Simulation summary

C11H8Cl2N2OS (space group No. 2) by r2SCAN+rVV10 → electron density of states mass 5.9 m_e, effective density of conduction states at 300 K 3.6e+20 per cm³, distance to the next conduction band 0.08 eV, hole mass 27 m_e, hole density of states mass 14 m_e, effective density of valence states at 300 K 1.4e+21 per cm³
LiOsO3 (lithium osmate) (space group No. 167) by r²SCAN → electron density of states mass 1.8 m_e, effective density of conduction states at 300 K 5.9e+19 per cm³, distance to the next conduction band of its spin 0.48 eV, hole mass 1.0 m_e, hole density of states mass 4.1 m_e, effective density of valence states at 300 K 2.1e+20 per cm³
Ca5Al6O14 (space group Cmc21) by r²SCAN → electron density of states mass 0.45 m_e, effective density of conduction states at 300 K 7.6e+18 per cm³, distance to the next conduction band 1.32 eV, hole mass 16 m_e, hole density of states mass 15 m_e, effective density of valence states at 300 K 1.4e+21 per cm³
RbGdCdSe3 (space group Cmcm) by r2SCAN+rVV10 → electron density of states mass 23 m_e, effective density of conduction states at 300 K 2.8e+21 per cm³, distance to the next conduction band of its spin 0.00 eV, hole mass 1.1 m_e, hole density of states mass 1.5 m_e, effective density of valence states at 300 K 4.7e+19 per cm³
C13H15CuN3O5 (space group Pc) by r2SCAN+rVV10 → electron density of states mass 15 m_e, effective density of conduction states at 300 K 1.5e+21 per cm³, distance to the next conduction band of its spin 0.56 eV, hole density of states mass 13 m_e, effective density of valence states at 300 K 1.2e+21 per cm³, distance to the next valence band of its spin 0.29 eV
Mg3PN (space group R-3c) by r²SCAN → electron density of states mass 0.72 m_e, effective density of conduction states at 300 K 1.5e+19 per cm³, distance to the next conduction band 0.00 eV, hole mass 0.48 m_e, hole density of states mass 0.52 m_e, effective density of valence states at 300 K 9.4e+18 per cm³
K2CuCl3 (potassium trichlorocuprate(I)) (space group No. 62) by r2SCAN+rVV10 → electron density of states mass 0.44 m_e, effective density of conduction states at 300 K 7.3e+18 per cm³, distance to the next conduction band 0.68 eV, hole mass 5.4 m_e, hole density of states mass 15 m_e, effective density of valence states at 300 K 1.4e+21 per cm³
C11H17CoNO7S2 (space group No. 15) by r2SCAN+rVV10 → electron density of states mass 11 m_e, effective density of conduction states at 300 K 9.3e+20 per cm³, distance to the next conduction band of its spin 0.00 eV, distance to the conduction bottom of the other spin 0.21 eV, hole density of states mass 19 m_e, effective density of valence states at 300 K 2.2e+21 per cm³
Y2O2(SO4) (yttrium oxysulphate) (space group No. 121) by r²SCAN → electron density of states mass 1.6 m_e, effective density of conduction states at 300 K 4.9e+19 per cm³, distance to the next conduction band 0.18 eV, hole mass 3.1 m_e, hole density of states mass 13 m_e, effective density of valence states at 300 K 1.2e+21 per cm³
RbNpO4 (space group No. 14) by r²SCAN → electron density of states mass 30 m_e, effective density of conduction states at 300 K 4.1e+21 per cm³, distance to the next conduction band 0.00 eV, hole mass 2.4 m_e, hole density of states mass 2.9 m_e, effective density of valence states at 300 K 1.2e+20 per cm³
BaSrSn2Se4 (space group P2/m) by r2SCAN+rVV10 → electron density of states mass 0.30 m_e, effective density of conduction states at 300 K 4.1e+18 per cm³, distance to the next conduction band 0.87 eV, hole mass 0.50 m_e, hole density of states mass 0.70 m_e, effective density of valence states at 300 K 1.5e+19 per cm³
La2OSe2 (space group No. 36) by r2SCAN+rVV10 → electron density of states mass 0.66 m_e, effective density of conduction states at 300 K 1.3e+19 per cm³, distance to the next conduction band 0.65 eV, hole mass 1.9 m_e, hole density of states mass 5.6 m_e, effective density of valence states at 300 K 3.3e+20 per cm³
Pb3(SeO3)2Cl2 (space group No. 15) by r²SCAN → electron density of states mass 0.47 m_e, effective density of conduction states at 300 K 8e+18 per cm³, distance to the next conduction band 0.50 eV, hole mass 1.1 m_e, hole density of states mass 1.3 m_e, effective density of valence states at 300 K 3.7e+19 per cm³
Ag2In2GeO6 (space group No. 12) by r²SCAN → electron density of states mass 0.39 m_e, effective density of conduction states at 300 K 6.2e+18 per cm³, distance to the next conduction band 3.90 eV, hole mass 1.9 m_e, hole density of states mass 3.2 m_e, effective density of valence states at 300 K 1.4e+20 per cm³
CaBi2O4 (space group No. 12) by r²SCAN → electron density of states mass 0.56 m_e, effective density of conduction states at 300 K 1e+19 per cm³, distance to the next conduction band 2.13 eV, hole mass 3.3 m_e, hole density of states mass 5.9 m_e, effective density of valence states at 300 K 3.6e+20 per cm³
CsVSbI6 (space group No. 149) by r2SCAN+U+rVV10 → electron density of states mass 4.0 m_e, effective density of conduction states at 300 K 2e+20 per cm³, distance to the next conduction band of its spin 0.01 eV, hole mass 17 m_e, hole density of states mass 12 m_e, effective density of valence states at 300 K 1e+21 per cm³
CsGaF4 (space group No. 123) by r²SCAN → electron density of states mass 0.53 m_e, effective density of conduction states at 300 K 9.6e+18 per cm³, distance to the next conduction band 2.02 eV, hole mass 3.6 m_e, hole density of states mass 5.5 m_e, effective density of valence states at 300 K 3.2e+20 per cm³
Cs3Sr2Br5Cl2 (space group I4/mmm) by r2SCAN+rVV10 → electron density of states mass 0.41 m_e, effective density of conduction states at 300 K 6.7e+18 per cm³, distance to the next conduction band 0.46 eV, hole mass 6.0 m_e, hole density of states mass 9.7 m_e, effective density of valence states at 300 K 7.6e+20 per cm³
Mn3Cr2Si3O12 (space group No. 230) by r2SCAN+U → electron density of states mass 14 m_e, effective density of conduction states at 300 K 1.4e+21 per cm³, distance to the next conduction band of its spin 0.00 eV, distance to the conduction bottom of the other spin 0.19 eV, hole mass 2.3 m_e, hole density of states mass 2.8 m_e
RbHIF7 (space group No. 2) by r²SCAN → electron density of states mass 7.2 m_e, effective density of conduction states at 300 K 4.9e+20 per cm³, distance to the next conduction band 0.01 eV, hole mass 25 m_e, hole density of states mass 17 m_e, effective density of valence states at 300 K 1.8e+21 per cm³
K3PS3 (space group No. 198) by r2SCAN+rVV10 → electron density of states mass 7.4 m_e, effective density of conduction states at 300 K 5e+20 per cm³, distance to the next conduction band 0.00 eV, hole mass 13 m_e, hole density of states mass 16 m_e, effective density of valence states at 300 K 1.7e+21 per cm³
K2MgI2Br2 (space group C2/m) by r2SCAN+rVV10 → electron density of states mass 0.33 m_e, effective density of conduction states at 300 K 4.8e+18 per cm³, distance to the next conduction band 1.20 eV, hole mass 1.5 m_e, hole density of states mass 5.1 m_e, effective density of valence states at 300 K 2.9e+20 per cm³
K3Tl3CoO8 (space group No. 166) by r²SCAN → electron density of states mass 0.50 m_e, effective density of conduction states at 300 K 9e+18 per cm³, distance to the next conduction band of its spin 1.38 eV, distance to the conduction bottom of the other spin 0.98 eV, hole mass 2.6 m_e, hole density of states mass 2.7 m_e
Mn3Ti5O16 (space group No. 8) by r2SCAN+U → electron density of states mass 7.4 m_e, effective density of conduction states at 300 K 5.1e+20 per cm³, distance to the next conduction band of its spin 0.00 eV, hole mass 14 m_e, hole density of states mass 9.1 m_e, effective density of valence states at 300 K 6.8e+20 per cm³
NiMn2O8 (space group No. 147) by r2SCAN+U+rVV10 → electron density of states mass 2.0 m_e, effective density of conduction states at 300 K 6.9e+19 per cm³, distance to the next conduction band of its spin 0.37 eV, distance to the conduction bottom of the other spin 0.23 eV, hole mass 2.3 m_e, hole density of states mass 4.3 m_e
ordered K0.25Li0.75CaCl3 (space group No. 204) by r2SCAN+rVV10 → electron density of states mass 0.45 m_e, effective density of conduction states at 300 K 7.5e+18 per cm³, distance to the next conduction band 0.43 eV, hole mass 3.2 m_e, hole density of states mass 6.3 m_e, effective density of valence states at 300 K 4e+20 per cm³
C10H6N2O2 (space group No. 2) by r2SCAN+rVV10 → electron density of states mass 5.4 m_e, effective density of conduction states at 300 K 3.2e+20 per cm³, distance to the next conduction band 0.19 eV, hole mass 2.1 m_e, hole density of states mass 2.6 m_e, effective density of valence states at 300 K 1e+20 per cm³
BaLa2PtO5 (space group P4/mbm) by r²SCAN → electron density of states mass 1.3 m_e, effective density of conduction states at 300 K 3.5e+19 per cm³, distance to the next conduction band 0.00 eV, hole mass 2.5 m_e, hole density of states mass 2.9 m_e, effective density of valence states at 300 K 1.2e+20 per cm³
C13H18BrClO3 (space group P21) by r2SCAN+rVV10 → electron density of states mass 13 m_e, effective density of conduction states at 300 K 1.2e+21 per cm³, distance to the next conduction band 0.00 eV, hole mass 19 m_e, hole density of states mass 11 m_e, effective density of valence states at 300 K 9.8e+20 per cm³
PdAuF5 (space group P-1) by r²SCAN → electron density of states mass 5.2 m_e, effective density of conduction states at 300 K 3e+20 per cm³, distance to the next conduction band of its spin 0.57 eV, hole mass 0.86 m_e, hole density of states mass 2.4 m_e, effective density of valence states at 300 K 9.5e+19 per cm³
C6H4Br2O (space group No. 14) by r2SCAN+rVV10 → electron density of states mass 3.5 m_e, effective density of conduction states at 300 K 1.7e+20 per cm³, distance to the next conduction band 0.00 eV, hole mass 4.9 m_e, hole density of states mass 6.2 m_e, effective density of valence states at 300 K 3.9e+20 per cm³
V2O3(SeO3)2 (space group No. 14) by r²SCAN → electron density of states mass 9.5 m_e, effective density of conduction states at 300 K 7.4e+20 per cm³, distance to the next conduction band 0.00 eV, hole mass 3.4 m_e, hole density of states mass 4.2 m_e, effective density of valence states at 300 K 2.2e+20 per cm³